DFT results

[SG4] Li₂SrSe₂ (P-3m1, #164), (11-20) surface, 6.4 Å thick film: CBM depth below vacuum = 2.1 eV
[PBEsol] BeHgZn₃Te₅ (Imm2, #44), (100) surface, 8.5 Å thick film: CBM depth below vacuum = 3.7 eV
[HISS] AsS2, neutral S vacancy (next to 2 As) in a sheet, 30-atom cell (remark: doubtful): CBM depth below vacuum = 3.5 eV
[HSE06] BaGeP₂ (I-42d, #122), (110) surface, 5.1 Å thick film: CBM depth below vacuum = 2.7 eV
[rev-vdW-DF2] BaSiF₆ (barium fluosilicate) (Fm-3m, #225), (110) surface, 12.1 Å thick film: CBM depth below vacuum = 2.9 eV
[r²SCAN] monoclinic wolframite-type cupric tungstate, (010) surface, 16.6 Å thick film (remark: not the ground state): CBM depth below vacuum = 7.3 eV
[GAM] RbAu₂PSe₄ (I222, #23), (010) surface, 8.0 Å thick film: CBM depth below vacuum = 3.3 eV
[r²SCAN] La₂PdO₂ (I4/mmm, #139), (100) surface, 3.9 Å thick film: CBM depth below vacuum = 2.2 eV
[r2SCAN+rVV10] ScAlN2 (P4/nmm), (100) surface, 12.3 Å film: CBM depth below vacuum = 3.0 eV
[optB88-vdW] SrS₂ (strontium disulfide) (C2/c, #15), (010) surface, 11.2 Å thick film: CBM depth below vacuum = 2.9 eV
[HISS+SOC] Mg8SiSn3, (111) film, about 12 Å thick: CBM depth below vacuum = 2.8 eV
[BEEF-vdW] In₃N₂P (Imm2, #44), (100) surface, 3.7 Å thick film: CBM depth below vacuum = 4.2 eV